r2SCAN+rVV10 gives a cubic Mg<sub>2</sub>Sn(110)/tetragonal CuInS<sub>2</sub>(110) junction a W<sub>sep</sub> of 1.05 J m⁻², a closest atomic contact across the interface of 2.35 Å and an interface dipole Δ of -0.974 eV.
r2SCAN+rVV10 gives the interface between Sn(100) and ZnTiO<sub>3</sub>(10−14) (remark: this method failed a lab check: a work of adhesion's change between two substrates) a W<sub>sep</sub> of 0.540 J m⁻², a work of adhesion (capped at twice the metal surface energy) of 0.537 J m⁻² and a Young's contact angle of 95.5 deg.